First-principles data

r2SCAN+DMFT at 600 K run on HfVO₃ [R3c], double counting: following, bands: r2scan, kelvin: 600 finished: proportion of states on the magnetic ions at the poorer edge of the DMFT band gap, defined as 0 if the gap is absent or set by a broad band = 38 %
r2SCAN meta-GGA run on W [P6₃/mmc] finished: magnetic moment = 0.0 μ_B/atom